Crystal & Case & Functional & Remark & Result \\
\hline
reaction HF* → F* + H* on Si-terminated MnP-type RhSi(011) (axes b < a < c) precovered with 10.1 F per nm² & slab area 1.58 × 10⁻¹⁴ cm² per cell & harmonic transition-state theory on optB88-vdW//rev-vdW-DF2 & the same calculation in rev-vdW-DF2 missed its lab check on clean surfaces' barriers; the surface itself rearranges; the layer rearranges into a lower form than its reference; the layer has a lower arrangement that the search missed; counts from the reactant's rearranged layer; the top may be too high, as its layer is in a higher form than the reactant's; may include a further rebuilding of the surface & log10(k_f/s⁻¹) at 200 °C 8.7; log10(k_f/s⁻¹) at 300 °C 9.4; log10(k_f/s⁻¹) at 400 °C 9.8 \\
dissociation step *Al(CH3)3 → *Al(CH3)2 + *CH3 on Cl/Ru(0001) with 5.9 Cl atoms per nm² already on the surface & slab area 1.02 × 10⁻¹⁴ cm² per cell & harmonic transition-state theory on RPBE//rev-vdW-DF2 & may be too fast, as any rise to the separated fragments isn't counted; the reactant is unbound in this method, so this means little & log10(k_f/s⁻¹) at 200 °C 12.0; log10(k_f/s⁻¹) at 300 °C 12.2; log10(k_f/s⁻¹) at 400 °C 12.3 \\
CF2(a) → CF(a) + F(a) on the Mo(110) facet & - & harmonic transition-state theory on RPBE//rev-vdW-DF2 & no saddle, as the path falls straight to the products & log10(k_f/s⁻¹) at 200 °C 12.1; log10(k_f/s⁻¹) at 300 °C 12.2; log10(k_f/s⁻¹) at 400 °C 12.3; log10 of the reverse rate constant in s⁻¹ at 300 °C, per site at unit coverages -8.1 \\
Zn(C2H5)(acac)* → Zn(C2H5)* + acac* on Pt(111) & acac: acetylacetonate & harmonic transition-state theory on rev-vdW-DF2 & this method missed its lab check on barriers; a bond is so stretched that an adsorbate may be little more than its pieces; a pose with a barely broken bond is lower & log10(k_f/s⁻¹) at 200 °C 7.7; log10(k_f/s⁻¹) at 300 °C 9.0; log10(k_f/s⁻¹) at 400 °C 9.8 \\
decomposition of chemisorbed or physisorbed AlHF to surface-bound AlF and H on Al/Ru-terminated RuAl(110) & - & harmonic transition-state theory on rev-vdW-DF2 & this method missed its lab check on barriers & log10(k_f/s⁻¹) at 200 °C 12.3; log10(k_f/s⁻¹) at 300 °C 12.5; log10(k_f/s⁻¹) at 400 °C 12.6 \\
the reaction Ta(CH3O)4N* → Ta(CH3O)4* + N* on N-terminated ε-TaN(10-11) & - & harmonic transition-state theory on r2SCAN+rVV10//rev-vdW-DF2 & the same calculation in rev-vdW-DF2 missed its lab check on barriers; the saddle has no imaginary mode on a rigid slab; the barrier may be too low, as DFT didn't follow the whole path & log10(k_f/s⁻¹) at 200 °C 4.1; log10(k_f/s⁻¹) at 300 °C 5.6; log10(k_f/s⁻¹) at 400 °C 6.7; log10 of the reverse rate constant in s⁻¹ at 300 °C, per site at unit coverages 4.8 \\
the reaction SiH3N(C(CH3)(NCH(CH3)2))(CH(CH3)2)* → iPr-amd* + SiH3* on Co/Si-terminated CoSi(100) & iPr-amd: N,N'-diisopropylacetamidinate & harmonic transition-state theory on rev-vdW-DF2 & this method missed its lab check on barriers; a lower, chelated state may have been missed; a lower path, on which other bonds change too, may exist; it probably has a faster way to split & log10(k_f/s⁻¹) at 200 °C -4.6; log10(k_f/s⁻¹) at 300 °C -1.6; log10(k_f/s⁻¹) at 400 °C 0.5 \\
reaction Sc(MeCp)3* → Sc(cyclo[C(CH2)CHCHCHCH])(MeCp)2* + H* on Sc/Si-terminated ScSi(010) (axes c < a < b) & - & harmonic transition-state theory on optB88-vdW//rev-vdW-DF2 & the same calculation in rev-vdW-DF2 missed its lab check on barriers; an adsorbed state has a lower form, perhaps behind a barrier & log10(k_f/s⁻¹) at 200 °C 4.4; log10(k_f/s⁻¹) at 300 °C 5.9; log10(k_f/s⁻¹) at 400 °C 6.9 \\
AlH2I* → AlH2* + I* on η2-CuAl(001) (Al/Cu-terminated, axis convention b < c < a) & - & harmonic transition-state theory on rev-vdW-DF2 & this method missed its lab check on barriers & log10(k_f/s⁻¹) at 200 °C 11.4; log10(k_f/s⁻¹) at 300 °C 11.6; log10(k_f/s⁻¹) at 400 °C 11.7; log10 of the reverse rate constant in s⁻¹ at 300 °C, per site at unit coverages 10.1; log10 of the reactive uptake coefficient per gas-surface collision at T = 300 °C 0.0 \\
Cl transfer to the surface (SiH2Cl2* → SiH2Cl* + Cl*) on the Si-terminated Mo3Si(110) slab with a preadsorbed Br layer of 7.4 atoms nm⁻² & slab area 1.35 × 10⁻¹⁴ cm² per cell & harmonic transition-state theory on optB88-vdW//rev-vdW-DF2 & the same calculation in rev-vdW-DF2 missed its lab check on clean surfaces' barriers & log10(k_f/s⁻¹) at 200 °C -15.8; log10(k_f/s⁻¹) at 300 °C -11.1; log10(k_f/s⁻¹) at 400 °C -7.8; log10 of the reverse rate constant in s⁻¹ at 300 °C, per site at unit coverages 3.8; log10 of the reactive sticking probability at 300 °C, assuming no blocking by the layer -23.8 \\
reaction Ir(CH2CHCHCH2)(Cp)* → Ir(CH2CHCCH2)(Cp)* + H* on Ir(111) precovered with 5.6 NH per nm² & slab area 1.61 × 10⁻¹⁴ cm² per cell & harmonic transition-state theory on rev-vdW-DF2 & this method missed its lab check on clean surfaces' barriers; the layer rearranges into a lower form than its reference; the layer has a lower arrangement that the search missed; counts from the reactant's rearranged layer; the top may be too high, as its layer is in a higher form than the reactant's; the search may have missed a lower arrangement of the layer; may be too fast, as any rise to the separated fragments isn't counted & log10(k_f/s⁻¹) at 200 °C 2.3; log10(k_f/s⁻¹) at 300 °C 4.0; log10(k_f/s⁻¹) at 400 °C 5.3 \\
*CHCHCCHCHCHO + *O → *CHCHCCHCHCO + *OH on Rh(100) & - & harmonic transition-state theory on rev-vdW-DF2 & this method missed its lab check on barriers & log10 k_fwd (s⁻¹ per site, unit coverages) at 200 °C 1.8; log10 k_fwd (s⁻¹ per site, unit coverages) at 300 °C 3.8; log10 k_fwd (s⁻¹ per site, unit coverages) at 400 °C 5.1; log10 of the reverse rate constant in s⁻¹ at 300 °C, per site at unit coverages 0.1 \\